According to r2SCAN+SOC, In2AlN2As [P3m1] has a density of states within about 0.4 eV of the Fermi energy of 0.074 states/eV per atom.
At the EAM (force field) level, CoNiCuAl [F-43m] shows a lowest Γ-point phonon frequency excluding acoustic modes (imaginary reported as negative) of 183.9 cm⁻¹.
At the WC level, Cd_Cu in 3R-LaCuO2 (25% Cd substitution) shows a net magnetic moment of the simulation cell (spin only) of 0.979 μB and a highest spin moment of any atom of 0.340 μB.
At the DFT-PBEsol level, Au_Pt (next to 3 Al and 5 Ru) in Al4 Ni1 Pt4 Ru3 [Cm] (1 out of 12) shows a substitution energy of 0.82 eV.
At the MS-B86bl level, a (001)-oriented Au4 Bi3 Sn2 surface [C2/m] (8.1 Å thick layer) (remark: doubtful) shows a density of states within about 0.2 eV of the Fermi energy of 0.416 states/eV per atom.
According to hybrid DFT (HSE06), Ca1 N2 Ta1 [R-3m] has a density of states within about 0.2 eV of the Fermi energy of 0.260 states/eV per atom and an average band velocity magnitude at EF of 7.134 10⁵ m/s.
According to PET-OMat-S (machine-learned potential), Ni3 Pt4 Ta2 [C2/m] (remark: without LO-TO splitting) has a highest phonon wavenumber at q = 0 (without LO–TO splitting) of 207 cm⁻¹.
According to DFT-PBEsol, a (10-10)-oriented Al3 Cu1 Ir2 Ru2 surface [R-3m] (6.1 Å thick layer) has a surface energy of 2.84 J m-2.
According to HSEsol, Hf6NbC4N3 [Cm] has a density of states within about 0.4 eV of the Fermi energy of 0.174 states/eV per atom.
According to DFT (r2SCAN), Ge2 La1 Mg1 Rh1 [I-4m2] has a density of states within about 0.4 eV of the Fermi energy of 0.488 states/eV per atom.
According to hybrid DFT (HSE06), C_N in Mo1 N1 Na5 O4 [Cmcm] (1 out of 4) (remark: doubtful: differences from other cells or methods may come from unequal k-meshes, smearings or other settings) has a highest spin moment of any atom of 0.378 μB.
According to DFT (r2SCAN), B1 Ni1 Rh2 Y1 [P2/m] has a density of states within about 0.4 eV of the Fermi energy of 0.134 states/eV per atom.